compound  space group  case  theory  remark  result
COF2 adsorbed on α-cristobalite SiO2(101) with 4.9 × 10¹⁴ single silanols per cm²  -  coverage 0.61 per nm², intact  r2SCAN+rVV10  at best metastable, as a reacted form is lower in r2SCAN+rVV10  adsorbate charge state from Bader charge analysis (net charge, electron gain negative) 0.00 e; vacuum energy level shift on adsorption -0.21 eV
carbon (C)  Fd-3m  migration of the chlorine interstitial, path: the lowest for long-range travel, charge +1  DFT-PBEsol  the same calculation in r2SCAN missed its lab check  migration volume ΔVm = ∂Em/∂P -0.1 Å^3; strain derivative of the migration barrier for biaxial strain in the (001) plane (tensile positive), minimum over orientations -186 meV/%; strain derivative of the migration barrier for biaxial strain in the (001) plane (tensile positive), maximum over orientations 342 meV/%; lower limit over orientations of the slope of hopping barrier versus tensile strain, uniaxial loading along [110] -118 meV/%; maximum strain derivative of the migration barrier over orientations, uniaxial stress along [110] (tensile strain positive) 258 meV/%
rutile tin(IV) oxide  -  iron on the tin site (Fe_Sn), charge +1, spin 3/2, about D2h symmetry, nucleus: Fe with 6 O at 1.90 to 1.93 Å, part of the defect and with the most spin  DD-PBE0 on HSE06 geometries  the ground state is unsure  Voronoi atomic spin population ρ 3.125 electrons
tetragonal (P42/nmc) ZrO2 with Zn on 9.38% of the cation sites and compensating vacancies on 4.69% of the O sites  -  stress-free, one quasi-random Zr29Zn3O61 cell  r2SCAN+rVV10  not checked against measurements; the tetragonal cell is distorted, and is tetragonal only on average  pseudocubic lattice parameter, shortest axis 5.097 angstrom; intermediate pseudocubic lattice parameter 5.115 angstrom; maximum pseudocubic lattice parameter 5.135 angstrom
gas-phase silylation reaction MoCl5 + SiH2Cl2 → Mo(SiHCl2)Cl4 + HCl  -  -  ωB97M-V//ωB97X-D3(BJ) (ωB97X-V for some structures)  -  Eckart transmission coefficient for the highest-energy transition state at 100 °C 1.3; Eckart transmission coefficient for the highest-energy transition state at 200 °C 1.2; Eckart transmission coefficient for the highest-energy transition state at 300 °C 1.1; Eckart transmission coefficient for the highest-energy transition state at 400 °C 1.1
β-trisilicon tetranitride  -  phosphorus on the nitrogen site (P_N), 6h N site, charge +1, 1 unpaired electron, no free-carrier scattering, 1e20 defects/cm³  HSE06 (partly with r2SCAN force constants) + T-matrix and Boltzmann transport  the same calculation in r2SCAN missed its lab check on dopants that give free carriers; the defect's scattering is probably a little low; leaves out scattering by the defect's spin or reorientation; this method makes the pure crystal's conductivity far too high  phonon thermal conductivity normal to the c-axis at room temperature 58.4 W/m·K; lattice thermal conductivity along the c axis at room temperature 110 W/m·K
amorphous TiO2 surface with an OH density of 4.1 nm⁻²  -  reaction O-H* + HfCl4 → O-HfCl3* + HCl at a full inhibitor layer of acetic acid (bound by AcOH + OH* → C2H3O2* + H2O; 4.1 per nm²), less one molecule per cell,, 1.46 nm² cell, gas at 10 Pa  transition-state theory on rev-vdW-DF2//r2SCAN+rVV10  not checked against measurements; one patch of a glass that a learned potential made; with estimated vibrations  activation energy of the reaction from the adsorbed state, from the local Arrhenius slope at 250 °C 0.48 eV; log10 of the surface reaction rate constant relative to the adsorbed state, k in s⁻¹, T = 250 °C 8.5; log10(k_rev/s⁻¹) at 250 °C 11.7; EA (Arrhenius) for volatile product desorption at 250 °C 0.29 eV; log10(k_des/s⁻¹) of the gaseous product at 250 °C 13.0; log10 of the reaction probability at 250 °C -0.1
amorphous In-Ga oxide (In:Ga = 3:1)  -  O atom (bonded to 1 In and 2 Ga at 1.81 to 2.31 Å), defect-free, quenched sample 3  LAK on r2SCAN geometries  such values missed their lab check; a learned potential made the glass  C_Q (e²qQ/h) of ¹⁷O 5.71 MHz
reaction tmeda* → CH3N(CH3)CH2CHN(CH3)CH3* + H* on Ni-terminated δ-Ni2Si(100) (axes b < a < c)  -  tmeda: tetramethylethylenediamine  r2SCAN+rVV10//rev-vdW-DF2  the same calculation in rev-vdW-DF2 missed its lab check  ETS − EIS, with the adsorbed reactant as initial state 1.16 eV; transition-state level on the energy profile, with the gas-phase reactant as zero -1.65 eV
ZrO2 (polar orthorhombic Pca2₁) doped with Gd on 6.25% of the cation sublattice and charge-balanced by vacancies on 1.56% of O sites  -  (001) film at +1% biaxial strain, one quasi-random Zr30Gd2O63 cell, uniform polarization reversal with the polar and spacer layers swapping roles  r2SCAN+rVV10  -  average relative displacement of anions and cations on polarization reversal 0.503 angstrom; effective charge of an anion over its travel -1.95 e
bare ruthenium (0001) substrate  -  band of the rock of CH3 bonded to C (mixed with the twist of CH2 bonded to C and S; the higher in wavenumber of 2 such; one mode per cell) at the reacting site after the step EtSH → SEt* + H* (EtSH dissociates at a bond to H), 1.0 nm² cell  r2SCAN+rVV10  the product may have lower forms  share of the assigned vibration in the band 42 %
gas-phase dissociative electron attachment e⁻ + Mg(NH2)(NEt2) → Mg(NH2)⁻ + NEt2  -  -  ωB97M-V//ωB97X-D3(BJ)  not checked against measurements  0 K thermochemical threshold energy 2.02 eV
Si(110), with one H on each top Si atom  -  O atom (in C5H9O2; bonded to C, and to Si of the surface; accepting an H bond from O) of reacted acetylacetone (enol) (turned into C5H9O2 (with H from the slab, on Si)), coverage 0.80 per nm²  r2SCAN ΔSCF on r2SCAN+rVV10 geometries  not checked against measurements; other products may be lower  ΔBE(O 1s) relative to gas-phase acacH (O bonded to C) -1.02 eV; initial-state part of the O 1s shift (relative to O bonded to C in gaseous Hacac) 0.82 eV; final-state (screening) part of the O 1s shift (relative to O bonded to C in gaseous Hacac) -1.84 eV
ionization of [Sn(OH)2(H2O)4]²⁺ in water to H⁺ and the conjugate base [Sn(OH)3(H2O)3]⁺  -  -  ωB97M-V/C-PCM//B3LYP-D4 with no outer waters and a literature proton hydration energy  the same calculation in ωB97M-V/SMD missed its lab check  acid dissociation constant (pKa) at 25 °C -12.7
amorphous In-Ga-Zn oxide (In:Ga:Zn = 2:3:1)  -  Ga atom (neighbours O at 1.85, 1.88 and 1.91 Å; nearest metal Ga at 3.00 Å; 2.28 Å from the defect) with the most spin in its sphere at an O vacancy holding one H (charge 0; as H on metal; the missing O was bonded to 1 In, 1 Ga and 1 Zn; nearest metals In at 1.9 Å, Zn at 2.1 Å, Ga at 2.3 Å, In at 3.3 Å and In at 3.4 Å)  DFT (r2SCAN)  a learned potential made the glass; it may ionize in a larger cell; this form is never the stable one in HSE06  integrated s spin density within the atom's PAW sphere 0.172 electrons; atomic p spin population (PAW sphere) 0.134 electrons; d component of the site-projected spin magnetisation (PAW sphere) -0.002 electrons
α-tin(II) oxide  P4/nmm  lead on the tin site (Pb_Sn)  r2SCAN+rVV10  -  Bader charge of the Pb atom in charge state 0 1.22 e